Within r²SCAN+rVV10, La2OsI2 (space group P-3m1, no. 164) is found to have a net moment of 0.00 μB/atom.